Task: estimate the LDA result for In3P2As (space group C2221) (remark: doubtful: it includes the strain energy of another functional's geometry).
Answer: energy relative to the C222 order -1.121 meV/atom

Q: What does revPBE give for HfGeSi2O8 (space group P2221) (remark: doubtful: it includes the strain energy of another functional's geometry)?
A: The energy relative to the C222 order is -33.87 meV/atom.

Q: What does GFN1-xTB (tight binding) give for Al₂GaP₃ (space group #119)?
A: The energy relative to the C222 order is 4.631 meV/atom.

Task: estimate the PET-OMAD-S (machine-learned potential) result for Cd₂SeTe (space group #21) (P-4m2 order).
Answer: energy relative to the C222 order 4.543 meV/atom

Q: What does LDA give for Ge₃PbSi₂ (space group #20) (remark: doubtful: it includes the strain energy of another functional's geometry)?
A: The energy relative to the C222 order is -17.28 meV/atom.

Q: What does GFN1-xTB (tight binding) give for HfO₈Ti₃ (space group #13) (P2/c order with 25% unlike pairs)?
A: The energy relative to the C222 order is 17.46 meV/atom.

Task: estimate the MS2 result for Hf₃O₈Sn (space group #2) (remark: doubtful: it includes the strain energy of another functional's geometry).
Answer: energy relative to the C222 order -2.320 meV/atom